Q: What does transition-state theory on ωB97M-V//r2SCAN+rVV10 give for HfCl4 adsorbed on a full inhibitor layer of dichlorodimethylsilane (bound by SiMe2Cl2 + H* → SiC2H6Cl* + HCl; 2.6 per nm²), less one molecule per cell, on NH2/NH-terminated amorphous Si3N4 (4.3 NH2/nm², 4.3 NH/nm²) (in-plane cell area 1.16 nm²) (remark: not checked against measurements; one patch of a glass that a learned potential made; the slab has a lower form; with estimated vibrations)?
A: The molecular desorption activation energy from the local Arrhenius slope at 250 °C is 1.85 eV, the base-10 logarithm of the rate constant for desorption of the intact molecule in s⁻¹ at 150 °C is -3.3, the base-10 logarithm of the rate constant for desorption of the intact molecule in s⁻¹ at 250 °C is 1.0 and the base-10 logarithm of the rate constant for desorption of the intact molecule in s⁻¹ at 350 °C is 3.8.

Task: estimate the transition-state theory on rev-vdW-DF2//r2SCAN+rVV10 result for 2,2,6,6-tetramethyl-3,5-heptanedione (enol) adsorbed on amorphous SiO2 with 4.1 OH per nm² (1.45 nm² cell) (remark: not checked against measurements; one patch of a glass that a learned potential made; the slab has a lower form).
Answer: molecular desorption activation energy from the local Arrhenius slope at 250 °C 1.03 eV, base-10 logarithm of the rate constant for desorption of the intact molecule in s⁻¹ at 150 °C 6.2, base-10 logarithm of the rate constant for desorption of the intact molecule in s⁻¹ at 250 °C 8.6, base-10 logarithm of the rate constant for desorption of the intact molecule in s⁻¹ at 350 °C 10.2 and base-10 logarithm of the rate constant for desorption of the intact molecule in s⁻¹ at 450 °C 11.3

Q: What does transition-state theory on optB88-vdW//r2SCAN+rVV10 give for AlCl3 adsorbed on a full inhibitor layer of (dimethylamino)trimethylsilane (bound by SiMe3(NMe2) → SiC5H14N* + ½ H2; 1.9 per nm²), less one molecule per cell, on clean Ru(0001) surface (in-plane cell area 1.57 nm²) (remark: not checked against measurements; with estimated vibrations)?
A: The molecular desorption activation energy from the local Arrhenius slope at 250 °C is 2.56 eV, the base-10 logarithm of the rate constant for desorption of the intact molecule in s⁻¹ at 150 °C is -13.5, the base-10 logarithm of the rate constant for desorption of the intact molecule in s⁻¹ at 250 °C is -7.6 and the base-10 logarithm of the rate constant for desorption of the intact molecule in s⁻¹ at 350 °C is -3.7.

Q: What does transition-state theory on rev-vdW-DF2//r2SCAN+rVV10 give for 1-hexyne adsorbed on a-HfO2 with a surface OH coverage of 6.7 per nm² (in-plane cell area 1.19 nm²) (remark: not checked against measurements; one patch of a glass that a learned potential made)?
A: The molecular desorption activation energy from the local Arrhenius slope at 250 °C is 0.76 eV, the base-10 logarithm of the rate constant for desorption of the intact molecule in s⁻¹ at 150 °C is 8.1, the base-10 logarithm of the rate constant for desorption of the intact molecule in s⁻¹ at 250 °C is 9.9, the base-10 logarithm of the rate constant for desorption of the intact molecule in s⁻¹ at 350 °C is 11.0 and the base-10 logarithm of the rate constant for desorption of the intact molecule in s⁻¹ at 450 °C is 11.8.